{"formula": "SiHI2(ads) on HfSi(210) (Si-term., b < c < a)", "xc": "optB88-vdW//rev-vdW-DF2", "remark": "the same calculation in rev-vdW-DF2 missed its lab check; an adsorbate has partly split", "formation energy (gas-phase references: HI, SiH4, H2) [eV]": -3.67}
{"formula": "chlorine–titanium neutral-atom pair in isolation", "case": "lowest electronic state found, relative to the separate atoms", "xc": "scalar-relativistic PBE0", "remark": "not checked against measurements", "energy relative to the separated atoms at R = 0.5 Å [eV]": 820.8, "energy relative to the separated atoms at R = 0.6 Å [eV]": 492.2, "energy relative to the separated atoms at R = 0.7 Å [eV]": 310.5, "energy relative to the separated atoms at R = 0.8 Å [eV]": 190.5, "energy relative to the separated atoms at R = 0.9 Å [eV]": 115.9, "energy relative to the separated atoms at R = 1 Å [eV]": 73.35}